Simulation summary

Compound, Space group, System, Method, Result
(11-20)-oriented trigonal Hf6CN2 surface, P-31m, 5.6 Å film, PBEsol, density of states within about 0.2 eV of the Fermi level 1.093 states/eV per atom
tetragonal Au2Mg4Ca, P4_2/mnm, "substitutional Na on the Ca site (Na_Ca), 1 in 4", HSE06, density of states within about 0.4 eV of the Fermi level 0.322 states/eV per atom